[r2SCAN] Br6InNaSr2 [R3], V_Br^{×} (site 2 of 2), 30-atom cell, chemical potentials of the pure elements: energy of formation = 3.91 eV
[r2SCAN+D3(BJ)] HfPtS3Se [Pm]: mean atomic volume = 21.3 Å^3/atom
[PBEsol] Ga3InN4 [Pmm2], V_N^{×} (next to 2 Ga and 2 In), 32-site supercell (remark: doubtful): net magnetic moment of the simulation cell (spin only) = 0.105 μB, highest spin moment of any atom = 0.006 μB
[LDA] Cr3MoRh4 [I4/mmm], (100) surface plane, film thickness 5.6 Å (remark: not the ground state; doubtful: it includes the strain energy of another functional's geometry): E_surf = 3.36 J/m2
[TM] YbBi2O4I [P4/mmm]: electronic density of states near the Fermi level (within about 0.4 eV) = 0.568 states/eV per atom
[PBEsol] ZrTa5Ru6 [P2/m], (001) surface, 13.6 Å film: work function Φ = 4.67 eV
[HSE03] CrV8 [I4/mmm]: calculated band gap = 0.00 eV
[LDA] Mo2Ta2W3 [C2/m]: electronic density of states near the Fermi level (within about 0.4 eV) = 0.549 states/eV per atom